tetragonal Ti$_{5}$Zn$_{3}$ [P4/mmm, no. 123] by DFT (r2SCAN) => mean Bader charge (Zn) -1.11 e
rhombohedral SrGe$_{7}$P$_{12}$ [R$\bar{3}$, no. 148] by DFT (r2SCAN) => mean Bader charge (Sr) 1.60 e, mean Bader charge (Ge) 0.57 e, mean Bader charge (P) -0.46 e
monoclinic Na$_{3}$LaTi$_{2}$Nb$_{2}$O$_{12}$ [C2, no. 5] by DFT (r2SCAN) => mean Bader charge (Na) 0.90 e, mean Bader charge (La) 2.17 e, mean Bader charge (Ti) 2.35 e, mean Bader charge (Nb) 2.85 e, mean Bader charge (O) -1.27 e
triclinic La$_{3}$SnC [P$\bar{1}$, no. 2] by DFT (r2SCAN) => mean Bader charge (La) 1.07 e, mean Bader charge (Sn) -1.88 e, mean Bader charge (C) -1.33 e
orthorhombic Pb$_{2}$Ga$_{2}$S$_{5}$ [Pbca, no. 61] by DFT (r2SCAN) => mean Bader charge (Pb) 1.13 e, mean Bader charge (Ga) 1.32 e, mean Bader charge (S) -0.98 e
Ca3Ag4Ga2 [C2/m] by DFT (r2SCAN) => mean Bader charge (Ca) 1.40 e, mean Bader charge (Ag) -0.86 e, mean Bader charge (Ga) -0.38 e
Ra2Eu(BO3)2 [C2/m] by DFT (r2SCAN) => mean Bader charge (Ra) 1.63 e, mean Bader charge (Eu) 1.62 e, mean Bader charge (B) 2.38 e, mean Bader charge (O) -1.61 e
trigonal Mg$_{5}$TeSe$_{4}$ [P3m1, no. 156] by r2SCAN+rVV10 => mean Bader charge (Mg) 1.64 e, mean Bader charge (Te) -1.60 e, mean Bader charge (Se) -1.65 e
cubic Mn$_{2}$Rh$_{2}$O$_{7}$ [Fd$\bar{3}$m, no. 227] by r2SCAN+U => mean Bader charge (Mn) 1.74 e, mean Bader charge (Rh) 1.74 e, mean Bader charge (O) -0.99 e
orthorhombic YMg$_{14}$Cu [Amm2, no. 38] by DFT (r2SCAN) => mean Bader charge (Cu) -3.43 e
tetragonal Ra$_{3}$VO$_{5}$ [I4/mcm, no. 140] by r2SCAN+U => mean Bader charge (Ra) 1.59 e, mean Bader charge (V) 2.02 e, mean Bader charge (O) -1.36 e
tetragonal LaAu$_{2}$AlSi [P4/nmm, no. 129] by DFT (r2SCAN) => mean Bader charge (La) 1.62 e, mean Bader charge (Au) -1.76 e, mean Bader charge (Al) 1.65 e, mean Bader charge (Si) 0.25 e
orthorhombic FrAgThTe$_{3}$ [Cmcm, no. 63] by r2SCAN+rVV10 => mean Bader charge (Fr) 0.79 e, mean Bader charge (Ag) 0.02 e, mean Bader charge (Th) 2.05 e, mean Bader charge (Te) -0.95 e
NiAuSn2 [P-3m1] by DFT (r2SCAN) => mean Bader charge (Ni) -0.32 e, mean Bader charge (Au) -0.80 e, mean Bader charge (Sn) 0.56 e
monoclinic Rb$_{2}$Ce$_{2}$MgS$_{6}$ [C2/m, no. 12] by r2SCAN+rVV10 => mean Bader charge (Rb) 0.82 e, mean Bader charge (Ce) 1.97 e, mean Bader charge (Mg) 1.71 e, mean Bader charge (S) -1.22 e
hexagonal GdMgAg [P$\bar{6}$2m, no. 189] by DFT (r2SCAN) => mean Bader charge (Gd) 1.32 e, mean Bader charge (Mg) 1.22 e, mean Bader charge (Ag) -2.54 e